Bi2S3, sheet, +2.4% biaxial strain in its plane by rSCAN → ionization energy 6.77 eV
HfSSe in P3m1, #156 by optB88-vdW → shear modulus (Hill average) 25.45 GPa, Young's modulus (Hill average) 62.65 GPa, elastic constant C11 133.9 GPa, elastic constant C12 27.28 GPa, elastic constant C13 11.30 GPa